MS-B86bl run on NaCsSeO4 (I-4, #82) finished: average electron effective mass = 0.70 m0